First-principles data

## triclinic C4H4ON2S (P-1, triclinic)
r2SCAN+rVV10 results
remark: without LO-TO splitting
top zone-centre optical mode: 3216 cm⁻¹

## SrCa2P2 (P-3m1), at 300 K
r2SCAN+rVV10 results
lattice thermal conductivity along the a axis within a single 100 nm grain: 3.2 W/(m K)
grain-interior phonon thermal conductivity parallel to b at 100 nm grain size: 3.2 W/(m K)
single-grain lattice thermal conductivity κl (c axis, 100 nm grain): 2.6 W/(m K)

## orthorhombic CdMgS2 (Pna2_1, orthorhombic)
r2SCAN results
remark: signs depend on the cell's orientation
piezoelectric coefficient d15: -12.1 pC/N
piezoelectric coefficient d24: -11.9 pC/N
piezoelectric coefficient d31: -5.1 pC/N
piezoelectric coefficient d32: -4.9 pC/N
piezoelectric coefficient d33: 10.0 pC/N

## orthorhombic Ga2PdYb (Cmcm, orthorhombic)
r2SCAN results
mean on-site force constant Φii of Yb: 84 N/m
mean on-site force constant Φii of Pd: 97 N/m
mean on-site force constant Φii of Ga: 90 N/m

## ErBi (Fm-3m)
r2SCAN with spin–orbit coupling results
remark: The undoped crystal's own electrons and holes change the coefficient by 10 μV/K or more up to 10²¹ per cm³ at 300 K, up to 10²¹ at 600 K and up to 10²¹ at 900 K, and the second set's often at heavier doping and lower temperature too. Those values, of which some even have their sign reversed, hang on the overlap, and on giving electrons and holes the same relaxation time. r2SCAN can close a real gap. In the DFT code and without spin-orbit coupling, HSE06 gives these bands no gap
300 K conductivity-to-relaxation-time ratio (undoped): 140 ×10¹⁸ per Ω m s
600 K conductivity-to-relaxation-time ratio (undoped): 140 ×10¹⁸ per Ω m s
900 K conductivity-to-relaxation-time ratio (undoped): 140 ×10¹⁸ per Ω m s

## hexagonal Ga3Pd2La (P6/mmm, hexagonal)
r2SCAN results
transition temperature Tc calculated with μ* set to 0.10: 1.9 K
transition temperature Tc calculated with μ* set to 0.16: 0.66 K

## orthorhombic SnO (Pbcm, orthorhombic), electrons as charge carriers
HSE06 with spin–orbit coupling results
thermoelectric power at room temperature and a carrier density of 1e+18 cm⁻³: -495 μV K⁻¹
thermoelectric power at room temperature and a carrier density of 1e+19 cm⁻³: -300 μV K⁻¹
thermoelectric power at room temperature and a carrier density of 1e+20 cm⁻³: -135 μV K⁻¹
thermoelectric power at room temperature and a carrier density of 1e+21 cm⁻³: -41 μV K⁻¹

## monoclinic BaAs2O6 (C2/c, monoclinic)
HSE06 results
electronic dielectric constant: 3.06
RI: 1.75
optical birefringence: 0.129
sub-gap reflectivity R: 0.074
electronic dipole polarizability: 12.5 Å³ per formula unit

## Ca4Al6O12S (I-43m), electrons
HSE06 with spin–orbit coupling results
thermoelectric power at room temperature and a carrier density of 1e+18 cm⁻³: -389 μV K⁻¹
thermoelectric power at room temperature and a carrier density of 1e+19 cm⁻³: -199 μV K⁻¹
thermoelectric power at room temperature and a carrier density of 1e+20 cm⁻³: -61 μV K⁻¹

## SrNi2P2 (I4/mmm)
r2SCAN results
combined compliance S11 + S12 (0 K): 7.80 1/TPa
S13 at 0 K: -5.24 1/TPa
S33 at 0 K: 18.5 1/TPa

## orthorhombic Sn4OF6 (P2_12_12_1, orthorhombic)
r2SCAN results
remark: signs depend on the cell's orientation
electrooptic constant r63: 1.25 pm/V
electrooptic constant r52: 0.48 pm/V
electrooptic constant r41: 0.47 pm/V

## YF3 (P63/m)
r2SCAN results
Y–F nearest-neighbor distance: 2.28 Å

## rhombohedral Sb2Te2Se (R3m, rhombohedral), electrons as charge carriers
HSE06 with spin–orbit coupling results
thermoelectric power at 600 K and a carrier density of 1e+18 cm⁻³: -185 μV K⁻¹
thermoelectric power at 600 K and a carrier density of 1e+19 cm⁻³: -245 μV K⁻¹
thermoelectric power at 600 K and a carrier density of 1e+20 cm⁻³: -134 μV K⁻¹
thermoelectric power at 600 K and a carrier density of 1e+21 cm⁻³: -89 μV K⁻¹

## monoclinic CrAsSe4 (C2/m, monoclinic)
r2SCAN+rVV10 results
dν/dP of the highest-wavenumber mode: 1.5 cm-1/GPa
−d ln ω_max/d ln V: 0.12
elastic bulk modulus: 23 GPa

## monoclinic MoPO4F (C2/m, monoclinic), for T = 600 K
r2SCAN+U results
phonon frequency below which 50% of the heat is carried: 77 cm⁻¹
phonon frequency below which 90% of the heat is carried: 298 cm⁻¹

## monoclinic Sn2ZrF8 (C2/m, monoclinic)
r2SCAN+rVV10 and r2SCAN results
frequency of the most intense IR-active phonon: 434 cm⁻¹
absolute infrared intensity of the most intense band: 1159 km/mol
total intensity of the IR-active modes: 5060 km/mol
highest polar longitudinal optical phonon frequency: 591 cm⁻¹